Computed values

We ran r2SCAN+D4 on GeSiAs (space group R-3m) (temperature: 300) and found that its κ_ph ∥ c (300 K, BTE, r2SCAN) is 3.07 W m-1 K-1.
When Sr₄Si₄C₃ (space group P2₁) (temperature: 300) is calculated with r2SCAN, the κ_ph ∥ c (300 K, BTE, r2SCAN) is 0.56 W m-1 K-1.
When CuAlSi₂P₄ (space group I-4) (temperature: 300, grain: 20) is calculated with r2SCAN, the κ_ph ∥ c (300 K, BTE, r2SCAN) is 29.58 W m-1 K-1.
When the scandium indium nitride ScIn₁₇N₁₈ (space group R3m) (temperature: 300, grain: 20) is calculated with r2SCAN+rVV10, the κ_ph ∥ c (300 K, BTE, r2SCAN) is 63.28 W m-1 K-1.
We ran r2SCAN+rVV10 on intermetallic Ba₂CaBi₂ (space group Cmc2₁) (temperature: 300) and found that its κ_ph ∥ c (300 K, BTE, r2SCAN) is 0.99 W m-1 K-1.
We ran r2SCAN+rVV10 on the zinc beryllium telluride ZnBeTe₂ (space group P-4m2) (temperature: 300) and found that its κ_ph ∥ c (300 K, BTE, r2SCAN) is 18.89 W m-1 K-1.
We ran r2SCAN on Ag2CuTaTe4 (space group P-42m) (temperature: 300) and found that its κ_ph ∥ c (300 K, BTE, r2SCAN) is 3.18 W m-1 K-1.
When LaSiAs₂P (space group P2₁) (temperature: 300) is calculated with r2SCAN, the κ_ph ∥ c (300 K, BTE, r2SCAN) is 2.75 W m-1 K-1.